## orthorhombic Tl3Cd2I7 [Pbam, no. 55], (010) slab, film thickness 7.4 Å
HSE06 results
electron affinity: 3.28 eV